Simulation summary

We ran optB88-vdW//rev-vdW-DF2 on the loss of one H atom from adsorbed CH3C(CH2)CH3 to the Ru(10-11) surface, leaving CH3C(CH)CH3* and H* (remark: not checked against measurements) and found that its reaction energy E_rxn, non-interacting separate adsorbates is -0.33 eV.
We ran rev-vdW-DF2 on MoO2I2* + Si(CH3)3* → MoO2I* + SiI(CH3)3* on Mo(110) (remark: this method puts whole depositions too far uphill; a bond is so stretched that an adsorbate may be little more than its pieces) and found that its reaction energy E_rxn, non-interacting separate adsorbates is 1.47 eV.